{"formula": "lanthanum telluride (La4Te7)", "sg": "#111", "xc": "r2SCAN+rVV10", "bulk modulus B0 [GPa]": 55}
{"formula": "barium cobalt oxide (BaCoO2)", "sg": "#152", "xc": "DFT-r2SCAN", "heat of formation [eV per atom]": -2.00}
{"formula": "silver bismuth telluride (Ag3BiTe3)", "sg": "#148", "xc": "DFT-r2SCAN", "magnetic moment [μB/atom]": 0.00}
{"formula": "samarium scandium selenide (SmScSe3)", "sg": "#63", "xc": "Boltzmann equation in r2SCAN", "off-diagonal fraction κOD/κL at 300 K (BTE, r2SCAN) [%]": 6.66, "κL,max/κL,min at 300 K (r2SCAN, BTE)": 2.08, "lowest principal lattice thermal conductivity at 300 K from the phonon Boltzmann equation with r2SCAN force constants [W/(m·K)]": 1.71, "mean relative phonon linewidth at 300 K (BTE, r2SCAN) [%]": 1.78, "BTE-calculated mean phonon thermal conductivity κph at 300 K using the r²SCAN functional [W/(m·K)]": 2.47, "r2SCAN orientationally averaged lattice thermal conductivity κ_lat for 50 nm grains at 300 K [W/(m·K)]": 1.7}
{"formula": "copper zinc aluminum telluride (CuZn2AlTe4)", "sg": "#121", "case": "temperature: 300", "xc": "DFT-PBEsol", "κL along the c axis at 300 K from the phonon BTE with PBEsol [W/(m·K)]": 12.04}
{"formula": "Mg-Pd compound MgPd2", "sg": "#62", "xc": "DFT-r2SCAN", "magnetic moment [μB/atom]": 0.00}
{"formula": "OSb3Zr5", "sg": "#193", "xc": "DFT-PBEsol", "cell volume per atom [Å^3/atom]": 19.0}
{"formula": "CdGaSSb", "sg": "#160", "xc": "derived from AMSET without the carriers' screening of phonons (r2SCAN's bands fitted to HSE06's, with spin-orbit coupling), and from the phonons' Boltzmann equation (r2SCAN+rVV10)", "figure of merit zT at 300 K and optimal hole doping, with κl from first principles": 0.0175}